1. gas-phase DEA reaction GaCl(PH3) + e⁻ → Ga(PH3) + Cl⁻: PBE0-D3(BJ)//ωB97X-D3(BJ) (remark: not checked against measurements) thermochemical threshold at 0 K 1.06 eV
2. the gas-phase dissociative ionization e⁻ + GaCl2(OCH2CF3) → GaCl2 + OCH2CF3⁺ (rearranged) + 2 e⁻: PBE0-D3(BJ)//ωB97X-D3(BJ) (remark: not checked against measurements) thermochemical threshold at 0 K 11.50 eV